DFT results

| Crystal | Space group | System | Functional | Mean ⁷¹Ga shielding constant σ<sub>iso</sub> [ppm] | ⁷¹Ga magnetic shielding spread among Ga sites [ppm] |
|---|---|---|---|---|---|
| CdGaBO4 | I-4 | element: Ga | r2SCAN-L | 1558 | 0 |